Simulation summary

| crystal | symmetry | functional | average volume per atom [Å3/atom] |
|---|---|---|---|
| In4AsSb3 | I-42m | OFR2 | 32.8 |